DFT results

elementary step *SiCl2I2 → *SiCl2I + *I on tetragonal-phase MoSi2(110) with mixed Mo/Si termination by harmonic transition-state theory on RPBE//rev-vdW-DF2 (remark: the barrier may be too low, as DFT didn't follow the whole path) → log10 of the forward rate constant in s⁻¹ at 200 °C 9.7, log10 of the forward rate constant in s⁻¹ at 300 °C 10.2, log10 of the forward rate constant in s⁻¹ at 400 °C 10.5, log10 of the reverse rate constant in s⁻¹ at 300 °C, per site at unit coverages 4.4, log10 of the reactive uptake coefficient per gas-surface collision at T = 300 °C 0.0
reaction RuF2(CO)2(g) → RuF(CO)2(g) + F(g) by B2GP-PLYP-D3(BJ)//ωB97X-D3(BJ) (remark: not checked against measurements; a ground state's spin is unsure) → BDE at 0 K 3.17 eV
dissociation of an isolated InH(OH)2 molecule into In(OH)2 and H⁻ upon capture of a free electron by PBE0-D3(BJ)//ωB97X-D3(BJ) (remark: not checked against measurements) → thermodynamic threshold (T = 0 K) 2.16 eV
W(110) with 3.5×10¹⁴ cm⁻² Br adsorbed on the terrace, etch step *WBr + *Br → WBr2(g) (the W is an adatom, and takes Br from the terrace), 1.13 nm² cell by transition-state theory on RPBE//r2SCAN+rVV10 (remark: not checked against measurements; a higher saddle may lie on the way; its electronic state is in doubt; the products lie above the transition state) → lg(k/s⁻¹) for passage over the barrier at 25 °C 2.4, lg(k/s⁻¹) for passage over the barrier at 250 °C 6.9, lg(k/s⁻¹) for passage over the barrier at 600 °C 9.2
an isolated pair of neutral Br and Ba atoms, lowest electronic state found, relative to the separate atoms by scalar-relativistic r2SCAN (remark: not checked against measurements) → interaction energy at a separation of 2.2 Å -1.335 eV, interaction energy at a separation of 2.4 Å -3.411 eV
O–Si pair (neutral atoms, isolated), lowest electronic state found, classical scattering by the repulsive part of the potential, O striking Si at rest, by laboratory energy by scalar-relativistic r2SCAN (remark: not checked against measurements) → S_n at 157 eV 147 eV Å², S_n at 471 eV 232 eV Å², S_n at 1570 eV 321 eV Å², S_n at 4709 eV 379 eV Å²
otherwise H-covered Si(001)-2×1, band of the Si-Cl stretch of Cl bonded to Si (mixed with the antisymmetric Si-C stretch of C bonded to four Si; skeletal bend at C bonded to four Si; the higher in wavenumber of 2 such; one mode per cell) at the reacting site after the step SiH2Cl2(g) → SiH2Cl* + Cl* (at the two atoms of one dimer (bare Si and bare C)), 2.4 nm² cell by DFT (PBEsol) (remark: not checked against measurements; the product may have lower forms) → integrated IR absorption intensity per cell, polarised along the surface normal 28 km/mol
α-quartz SiO2, phosphorus replacing silicon complexed with phosphorus replacing silicon, charge +1, spin 1/2, about C1 symmetry, nucleus: O with 1 P at 1.56 Å and 1 Si at 1.65 Å, 1.56 Å from the atom with the most spin by HSE06 hybrid DFT (remark: this charge is never the stable one) → ¹⁷O principal hyperfine coupling constant (smallest in magnitude) -20.6 MHz, intermediate-magnitude principal value of the ¹⁷O hyperfine tensor -21.2 MHz, ¹⁷O principal hyperfine coupling constant (largest in magnitude) -43.9 MHz, core-polarization contribution to the ¹⁷O isotropic hyperfine coupling constant 5.31 MHz
MgO in Fm-3m, interstitial H next to interstitial H, charge -1, spin 1/2, about D2h symmetry, nucleus: Mg with 1 H at 2.04 Å and 6 O at 2.04 to 2.19 Å, 2.04 Å from the atom with the most spin, mean of 4 alike by DD-PBE0 on HSE06 geometries (remark: this charge is never the stable one; the isotropic part lacks core polarization) → A_iso(²⁵Mg) -1.71 MHz, anisotropic ²⁵Mg hyperfine coupling constant b (A∥ = a + 2b) -0.85 MHz
non-crystalline In-Ga oxide of metal composition In:Ga = 1:5, Ga atom (bonded to 4 O; 3.07 Å from the defect) at interstitial H (charge -1; as a hydroxyl; nearest metals Ga at 2.6 Å, Ga at 2.6 Å, In at 2.8 Å, Ga at 3.1 Å and Ga at 3.1 Å) by r2SCAN meta-GGA (remark: not checked against measurements; a learned potential made the glass; metals trap two of the electrons, and in HSE06 such forms are almost never as stable as charge +1; without the cell's charged background, about 0.2 eV higher per unit of positive charge; with the core hole its sign may differ) → initial-state Ga 1s binding energy relative to the average for gallium in the defect-free film 0.15 eV, initial-state gallium 1s core-electron binding energy minus that of the same atom without the defect 0.14 eV
amorphous InGaZnO4 with 6.9 OH per nm², O atom (bonded to C; accepting an H bond from O) of intact adsorbed CO2, coverage 0.86 per nm² by PBEsol ΔSCF on r2SCAN+rVV10 geometries (remark: its lab check passed, but had no case like this; one small patch, and a learned potential made the glass; the surface is metastable, as it has a lower form; at best metastable, as a reacted form is lower; a bond of the surface opens) → O 1s XPS binding energy referred to the vacuum level of the surface before adsorption and calibrated to a single measured peak 536.18 eV, oxygen 1s core-electron binding energy shift (ΔCEBE) from the same level in the substrate 1.54 eV
Th at the coincidence interface of Ir(111) with TiN(001), substituting on the most open Ir site, one solute atom per 1.02 nm², matched at 16:11 surface cells, rotated by 4.3°, TiN strained by 3.6% and 0.3% by r2SCAN meta-GGA (remark: not checked against measurements; an idealized interface, with no sites tried inside the TiN) → segregation energy relative to a substitutional site in bulk Ir (negative = favorable segregation) -1.29 eV
gas-phase reaction e + MoHF2 → MoF2 + H⁺ + 2e by B2GP-PLYP-D3(BJ)//ωB97X-D3(BJ) (remark: not checked against measurements) → thermodynamic threshold (T = 0 K) 16.19 eV
gas-phase dissociative electron attachment e⁻ + CH2CHO → CH2=C=O⁻ + H, parent molecule: vinoxy radical by B2GP-PLYP-D3(BJ)//ωB97X-D3(BJ) (remark: not checked against measurements) → thermodynamic threshold (T = 0 K) 1.75 eV
dissociation of an isolated SiF2(SH) molecule into SiF(SH) and F⁻ upon capture of a free electron by ωB97M-V//ωB97X-D3(BJ) (remark: not checked against measurements) → thermodynamic threshold (T = 0 K) 1.12 eV
F–Cs pair (neutral atoms, isolated), lowest electronic state found, spin-unrestricted by scalar-relativistic r2SCAN → ⟨S**2⟩ at r = 1.8 Å 0.00, ⟨S**2⟩ at r = 2 Å 0.00
Si–N bond scission by aqueous HF/CH3COOH in the SiN_x model cluster SiF3-N(SiH3)2, 3 further explicit waters, etchant at 1 mol/L, its parts already together, associative path by LC-ωPBE-D3(BJ)/SMD//B3LYP-D4 (remark: this method missed its lab check; ωB97M-V's Si-N barriers are far below those from measured etch rates) → ΔG‡(25 °C, largest rise from reactants or any earlier minimum, incl. off-path) 35.6 kJ mol⁻¹, log10(k_Eyring/s⁻¹) per bond at 25 °C with 1 mol/L pre-associated etchant 6.6
bixbyite In2O3 in Ia-3, #206, bismuth replacing indium, in its lowest form at each charge by HSE06 hybrid DFT (remark: not checked against measurements) → change in defect formation energy at -1.5% volumetric strain under hydrostatic deformation, charge state 0 155 meV, change in defect formation energy at +1.5% volumetric strain under hydrostatic deformation, charge state 0 -150 meV, formation energy shift for q = 0 under -2% in-plane biaxial strain on (001), energetically preferred orientation 190 meV, formation energy shift for q = 0 under +2% in-plane biaxial strain on (001), energetically preferred orientation -224 meV, formation enthalpy change of the defect in charge state 0 with uniaxial loading along [110] to -1% strain, preferred orientation 11 meV, formation enthalpy change of the defect in charge state 0 with uniaxial loading along [110] to +1% strain, preferred orientation -55 meV
gaseous Mo(EtCp)(CO)(NO), name: carbonyl(ethylcyclopentadienyl)(nitrosyl)molybdenum by ωB97M-V//ωB97X-D3(BJ) (remark: not checked against measurements; the double hybrid and the other functionals disagree) → vertical IP 7.07 eV, ionization energy (adiabatic) 6.64 eV
wurtzite Al0.67Sc0.33N with B on 16.7% of the cation sites, (0001) film at -3% biaxial strain, one quasi-random Al24Sc16B8N48 cell, uniform polarization reversal through the layered hexagonal structure by r2SCAN+rVV10 → spontaneous polarization P_s (half the switched charge along c) 119.0 μC/cm2, average anion displacement relative to the cations 1.072 angstrom, path-averaged Z* per anion -2.93 e
clean Cu(100), C atom (in C3H9Si; bonded to 3 H and Si; one of 3 alike) of the adsorbed product of the step SiMe3(NMe2) → SiMe3* + NMe2*, coverage 0.99 per nm² by RPBE ΔSCF on r2SCAN+rVV10 geometries (remark: not checked against measurements; the product may have lower forms) → C 1s core-electron binding energy shift (ΔCEBE) from C with 3 H and one Si as bonded neighbours in an isolated DMATMS molecule, adsorbate-free work function added -1.50 eV
rearranged form of fluorinated rutile TiO2(110), with terminal F and bridging F, after replacing 3.5 O per nm² by 2 F each, 1.15 nm² cell by r2SCAN+rVV10 (remark: a rebuilt layer, which a real surface needn't reach; sensitive to the slab's thickness) → pre-modification mean Bader charge of surface Ti that becomes bonded to 1 added F 2.37 e, post-modification mean Bader charge of surface Ti bound to 1 added F 2.39 e, mean bond length before surface modification of the Ti–F and Ti–O backbonds that stay unbroken (surface Ti that binds 1 of the added F atoms) 1.978 angstrom, modified-surface average length of uncleaved back bonds to fluorine and oxygen, for surface titanium bound to 1 of the introduced fluorine atoms 1.933 angstrom
gas-phase reaction TaCl4I → TaCl4 + I by r2SCAN-D4//PBE0-D3(BJ) → enthalpy of bond dissociation at 298 K 212.3 kJ mol⁻¹
CoSi2 in Fm-3m, #225, migration of the gold interstitial by optB86b-vdW on r2SCAN geometries (remark: not checked against measurements; a lower, disordered structure isn't counted) → migration barrier in all three dimensions 2.92 eV, E_sol of Au at the highest saddle point (μ_Au = E_bulk) 4.46 eV